formula; space group; system; theory; E_vac − EF [eV]
Cu2Se3Si; Cc; (010) surface plane, 5.8 Å film; DFT-PBEsol; 5.30